Q: What does RPBE//rev-vdW-DF2 give for CH3N(CH)CH2 adsorbed on Mo(110) (remark: the same calculation in rev-vdW-DF2 missed its lab check)?
A: The E_form (ref. CH4(g), NH3(g), H2(g)) is 3.60 eV.